With r2SCAN+U, we obtain for V3O4F2 (P-1) a formation energy of -2.71 eV/atom. With DFT (r2SCAN), we obtain for Rb2Mg3F8 (C2/m) a formation energy of -3.54 eV/atom. Calculations on KCu2Cl4 (Fddd) with r2SCAN+rVV10 yield a formation energy of -1.14 eV/atom. With DFT (r2SCAN), we obtain for TaMoIr6 (P-6m2) a formation energy of -0.55 eV/atom. Calculations on Zn3PBr2F (Pm) with r2SCAN+rVV10 yield a formation energy of -1.04 eV/atom. With DFT (r2SCAN), we obtain for HfNbGa6 (P4/mmm) a formation energy of -0.38 eV/atom. Calculations on K2ThPuTe4 (P2/m) with r2SCAN+rVV10 yield a formation energy of -1.45 eV/atom. With DFT (r2SCAN), we obtain for Ca2Ni5B4 (C2/m) a formation energy of -0.36 eV/atom. Calculations on Hf2GeSb (P63/mmc) with DFT (r2SCAN) yield a formation energy of -0.70 eV/atom. With r2SCAN+rVV10, we obtain for LiPtCl4 (C2/c) a formation energy of -1.11 eV/atom. Calculations on La3UZr2N6 (C2/m) with DFT (r2SCAN) yield a formation energy of -1.73 eV/atom. With DFT (r2SCAN), we obtain for Sc2ZrAs3 (Pnma) a formation energy of -1.51 eV/atom. Calculations on Y8Te (P-62m) with DFT (r2SCAN) yield a formation energy of -0.34 eV/atom. With DFT (r2SCAN), we obtain for Mn5ON4 (Immm) a formation energy of -0.83 eV/atom. Calculations on Fr2Te (Fm-3m) with r2SCAN+rVV10 yield a formation energy of -1.15 eV/atom. Calculations on Ba2Sr4As3O2 (I4/mmm) with r2SCAN+rVV10 yield a formation energy of -1.92 eV/atom. With DFT (r2SCAN), we obtain for Ni2AgSi4 (R-3m) a formation energy of -0.24 eV/atom. With DFT (r2SCAN), we obtain for HfFeRuAl (F-43m) a formation energy of -0.48 eV/atom. With DFT (r2SCAN), we obtain for VNi6Al (P4/mmm) a formation energy of -0.35 eV/atom. Calculations on SrTi11O20 (P-1) with r2SCAN+U yield a formation energy of -3.26 eV/atom. With DFT (r2SCAN), we obtain for Sc2Co3Si (P63/mmc) a formation energy of -0.52 eV/atom. With DFT (r2SCAN), we obtain for CeHgSbO (P4/nmm) a formation energy of -1.70 eV/atom. Calculations on TaVPd (P4/nmm) with DFT (r2SCAN) yield a formation energy of -0.25 eV/atom. With r2SCAN+U, we obtain for CoSnF6 (R-3) a formation energy of -2.61 eV/atom. With r2SCAN+rVV10, we obtain for C30H12F6N2O2S4 (P-1) a formation energy of -0.25 eV/atom. With DFT (r2SCAN), we obtain for Zr4Ir2N (Fd-3m) a formation energy of -1.20 eV/atom. With DFT (r2SCAN), we obtain for K3Pt2O6 (R-3) a formation energy of -1.15 eV/atom. Calculations on CsNaAg2I4 (I222) with r2SCAN+rVV10 yield a formation energy of -0.89 eV/atom. With DFT (r2SCAN), we obtain for CoPt7 (Fm-3m) a formation energy of -0.08 eV/atom. With r2SCAN+rVV10, we obtain for TeF4 (P212121) a formation energy of -2.25 eV/atom. Calculations on KNa4GaO4 (Pbca) with DFT (r2SCAN) yield a formation energy of -1.71 eV/atom. Calculations on NaAuS3 (C2/c) with DFT (r2SCAN) yield a formation energy of -0.42 eV/atom.